DFT results

Crystal & Space group & Case & Theory & Result & lab value \\
\hline
ThFe$_{2}$Al & Pmma & - & DFT-r2SCAN & density 8.47 g/cm^3; ΔE vs. competing phases 2 meV per atom; cohesive energy 4.91 eV/atom; electronic DOS g(E$_{F}$) 0.58 per eV per atom & - \\
ordered In$_{0.75}$Ga$_{0.25}$P & P$\bar{4}$3m & - & r2SCAN+rVV10 & density 4.64 g/cm^3; ΔE vs. competing phases 18 meV per atom; cohesive energy 3.52 eV/atom & - \\
La$_{4}$AgO$_{7}$ & C2/m & - & r2SCAN+rVV10 & density 6.89 g/cm^3; ΔE vs. competing phases 12 meV per atom; cohesive energy 6.51 eV/atom; electronic DOS g(E$_{F}$) 0.05 per eV per atom & - \\
Ga$_{2}$Al$_{4}$O$_{9}$ & C2/m & - & DFT-r2SCAN & density 4.48 g/cm^3; ΔE vs. competing phases 12 meV per atom; cohesive energy 5.92 eV/atom & - \\
Tb2Ni2Zn & Immm & - & DFT-r2SCAN & density 9.16 g/cm^3; ΔE vs. competing phases -14 meV per atom; electronic DOS g(E$_{F}$) 0.57 per eV per atom & - \\
Ag$_{2}$SnTe$_{2}$S & Cmc2$_{1}$ & - & DFT-r2SCAN & density 5.70 g/cm^3; ΔE vs. competing phases 40 meV per atom; cohesive energy 2.93 eV/atom & - \\
La3Rh4Si4 & Immm & - & DFT-r2SCAN & density 7.25 g/cm^3; ΔE vs. competing phases 11 meV per atom; cohesive energy 5.82 eV/atom; electronic DOS g(E$_{F}$) 0.49 per eV per atom & - \\
Ti$_{6}$GaSb & Amm2 & - & DFT-r2SCAN & density 5.81 g/cm^3; ΔE vs. competing phases 13 meV per atom; cohesive energy 4.57 eV/atom; electronic DOS g(E$_{F}$) 0.52 per eV per atom & - \\
Sr$_{2}$PdZn & R3m & - & r2SCAN+rVV10 & density 4.40 g/cm^3; ΔE vs. competing phases -26 meV per atom; cohesive energy 2.95 eV/atom; electronic DOS g(E$_{F}$) 0.55 per eV per atom & - \\
LaAu & Cmcm & - & DFT-r2SCAN & density 10.06 g/cm^3; ΔE vs. competing phases -78 meV per atom; cohesive energy 4.58 eV/atom; electronic DOS g(E$_{F}$) 0.63 per eV per atom & - \\
Mg$_{6}$Bi$_{2}$PN & Fm$\bar{3}$m & - & DFT-r2SCAN & density 5.07 g/cm^3; ΔE vs. competing phases 35 meV per atom; cohesive energy 2.87 eV/atom & - \\
CoTi$_{2}$S$_{4}$ & C2/m & - & DFT-r2SCAN & density 4.12 g/cm^3; ΔE vs. competing phases -4 meV per atom; cohesive energy 5.04 eV/atom; electronic DOS g(E$_{F}$) 0.38 per eV per atom & - \\
Sc$_{31}$VAg$_{32}$ & Im$\bar{3}$m & - & DFT-r2SCAN & density 6.41 g/cm^3; ΔE vs. competing phases 15 meV per atom; cohesive energy 3.71 eV/atom; electronic DOS g(E$_{F}$) 0.70 per eV per atom & - \\
Th$_{4}$Si$_{3}$S & I4/mmm & - & r2SCAN+rVV10 & density 8.18 g/cm^3; ΔE vs. competing phases -4 meV per atom; cohesive energy 6.46 eV/atom; electronic DOS g(E$_{F}$) 0.41 per eV per atom & - \\
LuPt$_{2}$Si & Pnma & - & DFT-PBEsol & density 14.89 g/cm^3; ΔE vs. competing phases -16 meV per atom; electronic DOS g(E$_{F}$) 0.35 per eV per atom & - \\
MgGaAlO4 & Imma & - & DFT-r2SCAN & density 4.55 g/cm^3; ΔE vs. competing phases 18 meV per atom; cohesive energy 5.61 eV/atom & - \\
LaPd$_{2}$Ga & Pna2$_{1}$ & - & DFT-r2SCAN & density 8.81 g/cm^3; ΔE vs. competing phases -26 meV per atom; cohesive energy 4.64 eV/atom; electronic DOS g(E$_{F}$) 0.42 per eV per atom & - \\
ordered ZnTe$_{0.5}$S$_{0.5}$ & P3m1 & - & r2SCAN+rVV10 & density 5.10 g/cm^3; ΔE vs. competing phases 87 meV per atom; cohesive energy 2.90 eV/atom & - \\
CaCN$_{2}$ & R$\bar{3}$m & - & r2SCAN+rVV10 & density 2.32 g/cm^3; ΔE vs. competing phases -451 meV per atom; cohesive energy 5.94 eV/atom & density 2.29 g/cm³ (trigonal, 293 K) \\
HfSbTe & Immm & - & DFT-r2SCAN & density 9.33 g/cm^3; ΔE vs. competing phases -4 meV per atom; cohesive energy 4.48 eV/atom; electronic DOS g(E$_{F}$) 0.15 per eV per atom & - \\
ZrZn$_{3}$ & Pm$\bar{3}$m & no spin & DFT-r2SCAN & density 7.27 g/cm^3; cohesive energy 2.81 eV/atom; electronic DOS g(E$_{F}$) 0.623 per eV per atom & - \\
PdBi & Cmc21 & - & DFT-r2SCAN & density 12.21 g/cm^3; cohesive energy 3.45 eV/atom; electronic DOS g(E$_{F}$) 0.41 per eV per atom & PdBi (sobolevskite, P63/mmc): density 11.88 g/cm³ (X-ray density) \\
PbUO4 & Pbcm & - & r2SCAN+rVV10 & density 9.36 g/cm^3; ΔE vs. competing phases -62 meV per atom; cohesive energy 6.11 eV/atom & - \\
Sc$_{2}$Co & I4/mcm & - & DFT-r2SCAN & density 4.40 g/cm^3; ΔE vs. competing phases 63 meV per atom; electronic DOS g(E$_{F}$) 0.97 per eV per atom & - \\
SbXe$_{8}$I$_{7}$F$_{56}$ & I4 & - & r2SCAN+rVV10 & density 4.34 g/cm^3; ΔE vs. competing phases 15 meV per atom; cohesive energy 2.31 eV/atom & - \\
hexagonal Sc$_{3}$In & - & - & DFT-r2SCAN & density 4.48 g/cm^3; ΔE vs. competing phases -24 meV per atom; cohesive energy 4.00 eV/atom; electronic DOS g(E$_{F}$) 0.78 per eV per atom & density 4.38 g/cm³ (hexagonal) \\
half-Heusler ScNiSb & - & - & DFT-r2SCAN & density 6.67 g/cm^3; ΔE vs. competing phases -238 meV per atom; cohesive energy 4.71 eV/atom & - \\
PbLa$_{4}$Se$_{3}$ & I4/mmm & - & r2SCAN+rVV10 & density 6.86 g/cm^3; ΔE vs. competing phases 1 meV per atom; cohesive energy 5.43 eV/atom; electronic DOS g(E$_{F}$) 0.41 per eV per atom & - \\
NaMo$_{3}$Se$_{3}$ & P6$_{3}$/m & - & r2SCAN+rVV10 & density 6.28 g/cm^3; ΔE vs. competing phases -31 meV per atom; cohesive energy 4.63 eV/atom & - \\
Na$_{6}$Ge$_{2}$Se$_{7}$ & C2/c & - & r2SCAN+rVV10 & density 3.59 g/cm^3; ΔE vs. competing phases -6 meV per atom; cohesive energy 3.24 eV/atom & - \\
BaZnO$_{2}$ & Cmcm & - & r2SCAN+rVV10 & density 6.38 g/cm^3; ΔE vs. competing phases -11 meV per atom; cohesive energy 4.72 eV/atom & - \\
RhPd$_{5}$ & P$\bar{3}$m1 & - & r2SCAN+rVV10 & density 12.02 g/cm^3; ΔE vs. competing phases 25 meV per atom; cohesive energy 4.65 eV/atom; electronic DOS g(E$_{F}$) 1.22 per eV per atom & - \\